First-principles data

Compound; Symmetry; Functional; Result; experiment
tetragonal Li₄RuSi; P4/nmm, No. 129; r²SCAN; "modulus of rigidity 35 GPa; elastic modulus (E) 81 GPa"; -
monoclinic Mo₄C₃; C2/m, No. 12; LDA; V/N 11 Å3/atom; -
rhombohedral Lu₃Mn₅O₁₄; R3̄m, No. 166; r2SCAN+U; V/N 10 Å3/atom; -
orthorhombic Bi₂MgO₂F₄; Pbca, No. 61; HSE06; V/N 13 Å3/atom; -
tetragonal Ag₂CuTaTe₄; P4̄2m, No. 111; HSE06; calculated band gap 1.8 eV; -
rhombohedral Ti₄Ag₉C₃; R3̄m, No. 166; PBEsol; electron-phonon resistivity at 300 K 9 μΩ-cm; -
tetragonal AgInSnSe₄; I4̄, No. 82; r2SCAN+rVV10; magnetic moment per atom 0.0 μB per atom; -
tetragonal SrCu₂O₂; I4₁/amd, No. 141; r2SCAN+U; bulk elastic modulus 84 GPa; -
CrB-type manganese monoboride; -; r2SCAN, with independent particles; "optical constant k of the film at 193 nm 1.98; n_film(193 nm) 1.88; thickness for OD 3 at 193 nm 54 nm"; -
trigonal BaCu₂TiTe₄; P3₁21, No. 152; r²SCAN; enthalpy of formation -0.8 eV atom⁻¹; -
LiAuGe; P63/mmc; PBEsol; bulk elastic modulus 79 GPa; -
orthorhombic Ba₂CaBi₂; Pnma, No. 62; r2SCAN+rVV10; "density ρ 5.69 g cm⁻³; energy relative to competing phases 7 meV/atom; atomization energy per atom 3.50 eV atom⁻¹"; -
orthorhombic Ca₂ZnAs₂; Cmc2₁, No. 36; r²SCAN; enthalpy of formation -1.2 eV atom⁻¹; -
(131)-oriented monoclinic HfTi₅N₆ surface; C2/m, No. 12; r²SCAN; surface energy per unit area 1.5 J/m²; -
Li5Sr2Mg2O2F9; P4mm; r²SCAN; calculated band gap 4.0 eV; -
orthorhombic iron(II) oxide; Immm, No. 71; r2SCAN+U; enthalpy of formation -1.4 eV atom⁻¹; FeO (wüstite, Fm-3m): formation enthalpy -272 kJ/mol (298.15 K, actual composition about Fe0.95O)